{"formula": "orthorhombic Pb₂PtO₄", "sg": "Pbam", "xc": "DFT-r2SCAN", "calculated E_g^dir [eV]": 0.88, "calculated band gap with SOC [eV]": 0.70}
{"formula": "orthorhombic NiPt₃Ge", "sg": "Pnma", "xc": "DFT-r2SCAN", "d_NN(Pt–Ge) [Å]": 2.49, "d_NN(Ni–Pt) [Å]": 2.59}
{"formula": "cubic Cs₄SrHg₃F₁₂", "sg": "Im3̄m", "xc": "DFT-r2SCAN", "average atomic basin volume of cesium from Bader analysis [Å3]": 34.4, "average atomic basin volume of strontium from Bader analysis [Å3]": 16.1, "average atomic basin volume of mercury from Bader analysis [Å3]": 17.7, "average atomic basin volume of fluorine from Bader analysis [Å3]": 15.8}
{"formula": "monoclinic C₄H₅N₉Zn", "sg": "P2₁/c", "xc": "r2SCAN+rVV10", "hole DOS mass m_dh [m0]": 9.0, "effective density of states for holes at T = 300 K [cm^-3]": 6.8e+20, "splitting of the top two valence bands [eV]": 0.00}
{"formula": "cubic RuIrGaAl", "sg": "F4̄3m", "xc": "DFT-r2SCAN", "unscreened intraband plasma energy [eV]": 6.62, "position of the lowest plasmon resonance [eV]": 19.98, "opaque-surface solar absorptance α_sol [%]": 43, "visible light transmittance of a 10 nm film [%]": 41, "mean imaginary dielectric constant ε₂ due to interband transitions at wavelengths of 800 to 2500 nm": 6.2}
{"formula": "cubic ScZrZnGa", "sg": "F4̄3m", "xc": "DFT-r2SCAN", "PDOS(E_F) of scandium 3d orbitals per eV per atom of Sc": 0.45, "PDOS(E_F) of zirconium 4d orbitals per eV per atom of Zr": 0.67, "PDOS(E_F) of zinc 3d orbitals per eV per atom of Zn": 0.006, "PDOS(E_F) of gallium 4s orbitals per eV per atom of Ga": 0.023, "PDOS(E_F) of gallium 4p orbitals per eV per atom of Ga": 0.054}
{"formula": "monoclinic Ca₅CdSe₆", "sg": "C2/m", "xc": "r2SCAN+rVV10", "cell volume per atom [Å³ per atom]": 25.3}
{"formula": "rock-salt LaBi", "xc": "r2SCAN+rVV10", "cell volume per atom [Å³ per atom]": 36.4}
{"formula": "monoclinic Gd₂AlGe₂", "sg": "C2/c", "xc": "DFT-r2SCAN", "PDOS(E_F) of gadolinium 5d orbitals per eV per atom of Gd": 0.29, "PDOS(E_F) of gadolinium 4f orbitals per eV per atom of Gd": 0.026, "PDOS(E_F) of aluminum 3p orbitals per eV per atom of Al": 0.11, "PDOS(E_F) of germanium 4s orbitals per eV per atom of Ge": 0.020, "PDOS(E_F) of germanium 4p orbitals per eV per atom of Ge": 0.13}
{"formula": "tetragonal V₅W₂Cr", "sg": "I4/mmm", "xc": "DFT-r2SCAN", "remark": "metallic, and in good metals electrons carry most of the heat", "B/G": 3.24, "longitudinal speed of sound [km s⁻¹]": 5.36, "S-wave velocity V_S [km s⁻¹]": 2.51, "mean sound velocity v_m [km s⁻¹]": 2.82, "Debye temperature [K]": 351, "theoretical minimum κ_L [W/m-K]": 1.0}
{"formula": "orthorhombic HfRhSi", "sg": "Pnma", "xc": "DFT-r2SCAN", "N(E_F) [per eV per atom]": 0.64}
{"formula": "tetragonal PtSe", "sg": "P4₂/m", "xc": "DFT-r2SCAN", "C11 [GPa]": 191, "C12 [GPa]": 101, "C13 [GPa]": 96.7, "C33 [GPa]": 218, "C44 [GPa]": 31.6, "C66 [GPa]": 46.8}
{"formula": "monoclinic K₂CoPd₂O₆", "sg": "C2/m", "xc": "DFT-HSE06", "calculated E_g^dir [eV]": 2.25}
{"formula": "Y6ZnTe3S2", "sg": "C2/m", "xc": "r2SCAN+rVV10", "worst-axis ρ_0λ [×10⁻¹⁶ Ω m²]": 53.9}
{"formula": "hexagonal EuTl₂", "sg": "P6₃/mmc", "xc": "DFT-r2SCAN", "Drude plasma frequency [eV]": 1.98, "rms Fermi velocity ⟨v_F²⟩^(1/2) [×10⁵ m/s]": 4.64, "ρ_0λ product [×10⁻¹⁶ Ω m²]": 63.5, "minimum plasma energy ħω_p [eV]": 1.60, "largest intraband plasma frequency [eV]": 2.14, "resistivity–mean free path product along the best axis [×10⁻¹⁶ Ω m²]": 56.9}
{"formula": "V2O5", "sg": "P1", "experiment": "V2O5 (Pmmn): bulk modulus 50 GPa", "xc": "r2SCAN+rVV10", "K_0 [GPa]": 44}
{"formula": "tetragonal ordered Mg₁.₅Zn₀.₅Cu", "sg": "P4/mmm", "xc": "DFT-r2SCAN", "principal EFG component V_zz at the Cu site [×10²¹ V/m²]": 0.22, "η_Q(Cu)": 0.00, "absolute value of eQV_zz/h at the copper nucleus [MHz]": 1.15, "highest pure quadrupole resonance frequency of copper [MHz]": 0.573, "principal EFG component V_zz at the Zn site [×10²¹ V/m²]": -0.40, "η_Q(Zn)": 0.00}
{"formula": "tetragonal TiTaRhIr", "sg": "I4̄m2", "case": "193Ir Mössbauer spectrum", "xc": "DFT-r2SCAN", "δ_IS (Ir, rel. to Ir metal) [mm/s]": 1.45}
{"formula": "tetragonal NbNiAuZn", "sg": "P4mm", "xc": "DFT-r2SCAN", "n(Nb 4d) per atom summed over filled states": 4.4, "normalized first moment of the occupied Nb 4d projected density of states about E_F [eV]": -2.41, "n(Ni 3d) per atom summed over filled states": 8.9, "normalized first moment of the occupied Ni 3d projected density of states about E_F [eV]": -2.19, "n(Au 5d) per atom summed over filled states": 9.7, "normalized first moment of the occupied Au 5d projected density of states about E_F [eV]": -5.33}
{"formula": "monoclinic Cs₄Pr₆OsI₁₃", "sg": "C2/m", "xc": "r2SCAN+rVV10", "Bader partial charge averaged over Cs sites [e]": 0.84, "Bader partial charge averaged over Pr sites [e]": 1.55, "Bader partial charge averaged over Os sites [e]": -2.83, "Bader partial charge averaged over I sites [e]": -0.75}
{"formula": "monoclinic Li₄BiCuO₆", "sg": "C2", "xc": "DFT-r2SCAN", "principal EFG component V_zz at the Bi site [×10²¹ V/m²]": 7.22, "η_Q(Bi)": 0.69, "absolute value of eQV_zz/h at the bismuth nucleus [MHz]": 73.6, "highest pure quadrupole resonance frequency of bismuth [MHz]": 11.8, "principal EFG component V_zz at the Cu site [×10²¹ V/m²]": -0.104, "η_Q(Cu)": 0.00}
{"formula": "tetragonal CuNiTe₂", "sg": "P4̄m2", "xc": "r2SCAN+rVV10", "n(Te 5p) per atom summed over filled states": 4.3, "normalized first moment of the occupied Te 5p projected density of states about E_F [eV]": -3.40}
{"formula": "orthorhombic CaAu₂Ga", "sg": "Pnma", "xc": "DFT-r2SCAN", "d_NN(Au–Ga) [Å]": 2.58, "d_NN(Ca–Au) [Å]": 3.13}
{"formula": "cubic Ac₂CoMnO₆", "sg": "Fm3̄m", "xc": "r2SCAN+U", "energy above the convex hull [meV atom⁻¹]": 0.0, "ρ [g/cm3]": 9.00, "spin-orbit-corrected formation energy per atom [eV atom⁻¹]": -2.842}